InF3 (01-12) surface, top In atom (originally bonded to 6 F) carrying 2 NMe3, 1.17 nm² cell
functional: r2SCAN+rVV10
remark: a state may be metastable
net Bader charge on the In atom: 2.06 e
total Bader charge of the ligands: 0.36 e
outward relaxation of the In atom: 2.67 Å
bond length from the In atom to its nearest bonded surface atom: 2.12 Å
remaining surface coordination of the In atom, ligands excluded: 3

cubic ordered Mg0.75Cd0.25Te (space group P-43m), indium replacing magnesium (In(Mg)), an ordered alloy
functional: r2SCAN+rVV10
remark: this charge state isn't settled
Bader charge of the In atom in charge state +1: 0.88 e
Bader charge of the In atom in charge state -1: 0.34 e